First-principles data

[r2SCAN with independent particles and HSEsol's gap, at 2000 nm] RhSiTe (space group P2₁/c), gap: own, wavelength: 2000, thickness: 500: real part of the refractive index at 2000 nm (provided the direct gap exceeds the photon energy) = 4.31, refractive-index anisotropy Δn at 2000 nm (when below the direct energy gap) = 0.522